[AFQMC on cohesion (with the RPA's size correction)] monoclinic BeLiBO3 in P2_1: E_coh (AFQMC) = 6.01 eV per atom, correlation share of E_coh = 27 %
[AFQMC on cohesion (with the RPA's size correction)] γ-CuBr in F-43m: E_coh (AFQMC) = 3.00 eV per atom, correlation share of E_coh = 43 % [experimental value: cohesive energy = 2.9 eV per atom]
[AFQMC on cohesion (with the RPA's size correction)] monoclinic AgLiF4 in C2/m: E_coh (AFQMC) = 3.04 eV per atom, correlation share of E_coh = 48 %
[AFQMC on cohesion (with the RPA's size correction)] orthorhombic Be2MgO3 in Cmc2_1: E_coh (AFQMC) = 5.80 eV per atom, correlation share of E_coh = 26 %
[AFQMC on cohesion (with the RPA's size correction)] tetragonal CaCN2 in I4/mcm: E_coh (AFQMC) = 5.64 eV per atom, correlation share of E_coh = 38 %